DFT results

Q: What does r2SCAN + transition-state theory with r2SCAN vibrations give for orthorhombic AlZr (#63) (Zr-rich by 0.2 at.%) (remark: this method missed its lab check on diffusion in compounds; a lower path may exist)?
A: The Arrhenius activation energy at 300 °C of the net-transport (not tracer) diffusivity of Al (along c) is 2.12 eV, the log10 of the net-transport (not tracer) diffusivity of Al in cm²/s at 100 °C (along c) is -33.6, the log10 of the net-transport (not tracer) diffusivity of Al in cm²/s at 300 °C (along c) is -23.7, the log10 of the net-transport (not tracer) diffusivity of Al in cm²/s at 400 °C (along c) is -20.9, the prefactor of the net-transport (not tracer) diffusivity of Al (along c) is 9e-06 cm²/s and the activation volume of the net-transport (not tracer) diffusivity of Al (along c) is 0.51 atomic volumes.

Task: estimate the RPBE + transition-state theory with r2SCAN vibrations result for orthorhombic NiAl$_{3}$ (#62) (exactly stoichiometric) (remark: the same calculation in r2SCAN missed its lab check on diffusion in compounds; leaves out a mechanism that could be faster; a lower path may exist).
Answer: Arrhenius activation energy at 300 °C of the net-transport (not tracer) diffusivity of Al (along c) 1.71 eV, log10 of the net-transport (not tracer) diffusivity of Al in cm²/s at 100 °C (along c) -24.3, log10 of the net-transport (not tracer) diffusivity of Al in cm²/s at 300 °C (along c) -16.3 and log10 of the net-transport (not tracer) diffusivity of Al in cm²/s at 400 °C (along c) -14.0